DFT results

LaNi2As2 (I4/mmm) by r2SCAN -> occupied As 4s band center relative to the Fermi level -11.94 eV, per-atom electron population of the occupied As(4p) states 3.6, occupied As 4p band center relative to the Fermi level -4.30 eV